First-principles data

According to HSE06, W-substituted orthorhombic Pca2_1 Hf0.5Zr0.5O2 (W on 12.5% of cation sites) compensated by vacancies on 6.25% of cation sites (cell and ions relaxed to zero stress, single Zr14Hf12W4O64 SQS cell) (remark: not checked against measurements; the polar phase is strongly distorted; uncertain, as one strain is very soft) has a bulk modulus (Voigt–Reuss–Hill average) of 94 GPa and a modulus of rigidity (Hill average) of 50 GPa.

According to ωB97M-V//ωB97X-D3(BJ), the removal of CO from gaseous CoCl(CO)3 to leave CoCl(CO)2 (remark: not checked against measurements; a ground state's spin is unsure) has a D_0 of 0.81 eV.

At the rev-vdW-DF2 level, the Al(CH3)ClF* → AlClF* + CH3* step on the Al-terminated (110) facet of γ-TiAl shows an Al-C bond length in the transition state (breaking bond) of 2.72 Å, a magnitude of the imaginary frequency at the transition state in the rigid-slab approximation of 98 cm⁻¹, a net adsorbate charge at the transition state from Bader analysis of -1.39 e and a ZPE correction to Ea,fwd of -0.01 eV.

At the HSE06 level, oxygen atom replacing selenium in a free-standing 1T-ZrSe2 monolayer (remark: a lower bound, as the guest's own compounds aren't counted; not checked against measurements) shows a defect formation energy in the neutral charge state, Zr-rich limit, O2 gas as the O reservoir of -4.86 eV and a defect formation energy in the neutral charge state, Se-rich limit, O2 gas as the O reservoir of -2.51 eV.

According to B2GP-PLYP-D3(BJ)//ωB97X-D3(BJ), the gas-phase dissociation YCl2(SMe) → YCl2 + SMe (remark: not checked against measurements) has a D_0 of 3.72 eV.

At the r2SCAN on r2SCAN+rVV10 geometries level, a surface Hf atom (bonded to 6 O, and to Xe of the adsorbate; 1.2 Å below the adsorbate-free surface's top heavy atom) beside reacted XeF2 (split into Xe (on Hf) and 2 × F (on Hf)) on clean m-HfO2(-111) (areal coverage of 0.76 per square nanometer) (remark: other products may be lower) shows a ground-state Bader charge of Hf of 2.59 e and a Hf Bader charge (core-hole state, incl. hole charge) of 2.71 e.

According to ωB97M-V//PBE0-D3(BJ), gaseous WOI has a 2S+1 of the ground state of 4.

At the ωB97M-V//ωB97X-D3(BJ) level, gaseous WS2 (name: tungsten disulfide) (remark: not checked against measurements) shows a vertical electron detachment energy of the anion of 3.08 eV.

At the r2SCAN-D4//ωB97X-D3(BJ) level, electron-attachment-induced dissociation of gaseous InBr into Br⁻ and a neutral indium atom (remark: not checked against measurements) shows a thermodynamic threshold (T = 0 K) of 0.61 eV.

According to PBEsol on r2SCAN geometries, Zn on Ga's site at the extrinsic stacking fault on (0001) in GaN in P63mc (charge -1) (remark: not checked against measurements) has a dopant segregation energy at the site closest to the fault plane, taken from the side of the polar fault with the lower dopant energy, negative values meaning segregation is favored of 0.171 eV and a minimum segregation energy over sites near the planar fault, for the side of the polar fault on which the defect has the lower energy, negative if bound to the fault of 0.010 eV.

At the binary-encounter-Bethe (BEB) theory on Hartree-Fock orbitals with an ωB97M-V threshold level, gaseous RhF3 (name: rhodium trifluoride) (remark: not checked against measurements; Hartree-Fock's electronic state may differ from DFT's) shows an electron-impact total ionization cross section (TICS) at 12 eV of 0.00426 Å², an electron-impact total ionization cross section (TICS) at 15 eV of 0.0698 Å², an electron-impact total ionization cross section (TICS) at 20 eV of 0.758 Å², an electron-impact total ionization cross section (TICS) at 30 eV of 2.88 Å², an electron-impact total ionization cross section (TICS) at 50 eV of 5.20 Å² and an electron-impact total ionization cross section (TICS) at 70 eV of 6.21 Å².

At the r2SCAN+rVV10 level, one Pd atom adsorbed on free-standing monolayer h-BN with a six-atom (one-ring) hole whose 6 rim atoms are each capped by one H (adsorbed state, relaxed) shows a Bader charge on the Pd atom of -0.01 e, a Hirshfeld spin moment of Pd of 0.00 μ_B, a N↑ − N↓ of 0 μ_B and a minimum Pd–H distance of 1.83 Å.

According to r2SCAN+rVV10, the reaction YH* + 2 F* → Y vacancy + YHF2(g) at a top Y atom (originally bonded to 8 F) on YF3(010) (1.66 nm² cell) (remark: not checked against measurements) has an etch product desorption energy of 6.47 eV.

According to rev-vdW-DF2, Al(Me-amd)(CH3)2 adsorbed on Ni(111) (Me-amd: N,N'-dimethylacetamidinate) (remark: this method missed its lab check on binding energies) has a harmonic ΔG_ads at 200 °C, 10 Pa of -0.13 eV, a harmonic ΔG_ads at 300 °C, 10 Pa of 0.21 eV and a harmonic ΔG_ads at 400 °C, 10 Pa of 0.55 eV.

According to LDA on r2SCAN+rVV10 geometries, an unsupported 12-cation-layer Hf0.5Zr0.5O2 (100) slab cleaved from the monoclinic P21/c phase (alternating Hf/Zr atomic layers, clean surfaces) (remark: not checked against measurements) has a surface energy γ (mean of both faces) of 1.9 J/m², a relative energy ΔE referenced to monoclinic P21/c bulk of 273.4 meV per cation and a size of the vacuum-level shift from one face to the other of 0.00 eV.

At the HSE06-D3(BJ)//r2SCAN+rVV10 level, the reaction GeCl4(g) → GeCl3* + Cl* (dissociative adsorption) at the two atoms of one dimer (bare Ge and bare Ge) on otherwise H-terminated Si(001)-(2×1) (2.36 nm² surface cell) (remark: not checked against measurements) shows an adsorption energy before reaction, E(adsorbed) − E(separated) of -0.58 eV and a reaction energy relative to the separated reactants of -2.81 eV.

At the PBE0-D3(BJ)/SMD//B3LYP-D4 level, the Si–N bond-breaking reaction between H2SO4 and Si(NH2)3-NH2 (silicon nitride in the cluster approximation) under aqueous conditions (3 additional explicit water molecules, 1 M preassociated etchant, associative pathway) (remark: this method missed its lab check; ωB97M-V's Si-N barriers are far below those from measured etch rates) shows a Gibbs free energy barrier at 25 °C (largest rise from the reactants or any preceding minimum, including off-path minima) of 42.1 kJ/mol and a base-10 logarithm of the per-bond Eyring rate in s⁻¹ at 25 °C and a pre-associated etchant concentration of 1 mol L⁻¹ of 5.4.

At the ωB97M-V//ωB97X-D3(BJ) level, gaseous IrCp⁻ (anion of: (cyclopentadienyl)iridium) shows a 2S+1 (ground state) of 4.

At the r2SCAN + T-matrix and Boltzmann transport level, O at a substitutional site in carbon in #227 (q = +2, n_def = 1 × 10²⁰ cm⁻³, no scattering by free carriers) (remark: this method missed its lab check on dopants that give free carriers) shows an average defect scattering rate of 4 THz phonons from mass contrast alone of 0.0048 ns⁻¹, an average defect scattering rate of 6 THz phonons from mass contrast alone of 0.026 ns⁻¹, an average defect scattering rate of 8 THz phonons from mass contrast alone of 0.091 ns⁻¹, an average defect scattering rate of 12 THz phonons from mass contrast alone of 0.64 ns⁻¹, an average defect scattering rate of 16 THz phonons from mass contrast alone of 4.0 ns⁻¹ and an average defect scattering rate of 24 THz phonons from mass contrast alone of 10 ns⁻¹.

At the HSE06 on r2SCAN geometries level, an O vacancy holding one H (charge 0; as H on metal; the missing O was bonded to 3 Ga; nearest metals Ga at 1.8 Å, Ga at 1.9 Å, Ga at 2.2 Å, Ga at 3.3 Å and In at 3.9 Å) in In-Ga-O in the amorphous phase (In:Ga at. ratio 1:5) (remark: not checked against measurements; a learned potential made the glass; the structure isn't a minimum in HSE06; this form is never the stable one in HSE06) shows an RMS field spread σB of the whole In, Ga and H EPR hyperfine pattern about its center of gravity of 580.7 mT, a second-moment width √M2 of the full In, Ga and H ESR hyperfine envelope omitting the nucleus with the largest share of M2 of 12.8 mT and a spin participation ratio (as a fraction of a cell of about 180 atoms) of 0.027.

At the rev-vdW-DF2//r2SCAN+rVV10 level, atomic N adsorbed on α-cristobalite SiO2(101) with 4.9 Si-CH3 per nm² (coverage 0.61 per nm², reacted: CH3N (with CH3 from the surface, on Si)) (remark: not checked against measurements; other products may be lower) shows a reactive adsorption energy from the gas (negative if exothermic) of -3.92 eV.

According to RPBE//rev-vdW-DF2, an adlayer of CH on Al-terminated Al3Ti(110) (1.4 nm² cell) (remark: not checked against measurements; the surface itself rearranges; at best metastable in rev-vdW-DF2; may be far too high, as forms that rebuild the surface were set aside) has an E_form per adsorbate (mean, 9.3 nm⁻², reference states CH4(g), H2(g)) of 1.99 eV.

At the PBEsol on HSE06 geometries level, a vacancy on the O sublattice complexed with a substitutional N impurity at the O site in tetragonal germanium oxide (charge +2, spin 1/2, about C2v symmetry, nucleus: O with 3 Ge at 1.88 to 1.92 Å, 2.58 Å from the atom with the most spin, mean of 4 alike) shows an a_iso(¹⁷O) of -4.97 MHz, a ¹⁷O dipolar hyperfine coupling T (A∥ = a_iso + 2T) of -6.51 MHz, a ¹⁷O quadrupolar coupling constant CQ of 7.26 MHz and a local spin population from Voronoi analysis of 0.035 electrons.

According to transition-state theory on r2SCAN+rVV10, MoO2Br2 adsorbed on a full inhibitor layer of acetic acid (bound by AcOH → C2H3O2* + ½ H2; 5.6 per nm²) on TiN(100) (clean surface) (1.78 nm² supercell) (remark: not checked against measurements; the adsorbed precursor is ionized, so this holds only at about one per cell; with estimated vibrations) has an Ea(molecular desorption, 400 °C) in the Arrhenius rate law of 0.73 eV, a log10(ν_des / s⁻¹) for desorption of the intact molecule at 400 °C of 17.0, a decadic logarithm of the molecular desorption rate constant in s⁻¹ at 250 °C of 9.9, a decadic logarithm of the molecular desorption rate constant in s⁻¹ at 400 °C of 11.5 and a decadic logarithm of the molecular desorption rate constant in s⁻¹ at 550 °C of 12.5.